First-principles data

GFN1-xTB (tight binding) predicts that WSSe (No. 187) has an atomic volume of 17.8 Å3/atom.